[HSE06 hybrid DFT] zinc-blende GaAs [F-43m], B on Ga's site next to interstitial H, charge 0, spin 1/2, about C3v symmetry, nucleus: Ga with 4 As at 2.45 Å, 6.59 Å from the atom with the most spin, mean of 3 alike (remark: the isotropic part lacks core polarization): principal value of A(⁶⁹Ga) closest to zero = 23.5 MHz, ⁶⁹Ga A-tensor eigenvalue of intermediate magnitude = 23.8 MHz, largest-magnitude principal value of the ⁶⁹Ga hyperfine tensor = 27.1 MHz
[HSE06 hybrid DFT] monoclinic gallium oxide, carbon on the oxygen site, charge -1, spin 1/2, on the O site with 3 Ga at a mean 1.87 Å, about Cs symmetry, nucleus: Ga with 1 C at 1.87 Å and 3 O at 1.87 to 1.91 Å, 1.87 Å from the atom with the most spin, mean of 2 alike (remark: the isotropic part lacks core polarization): principal value of A(⁶⁹Ga) closest to zero = -173 MHz, ⁶⁹Ga A-tensor eigenvalue of intermediate magnitude = -192 MHz, largest-magnitude principal value of the ⁶⁹Ga hyperfine tensor = -197 MHz
[HSE06 hybrid DFT] gallium nitride, beryllium on the gallium site neighboring the gallium vacancy, charge -2, spin 1, about C1 symmetry, nucleus: Ga with 4 N at 1.92 to 1.99 Å, 3.74 Å from the atom with the most spin (remark: the isotropic part lacks core polarization): principal value of A(⁶⁹Ga) closest to zero = -47.9 MHz, ⁶⁹Ga A-tensor eigenvalue of intermediate magnitude = -48.9 MHz, largest-magnitude principal value of the ⁶⁹Ga hyperfine tensor = -49.4 MHz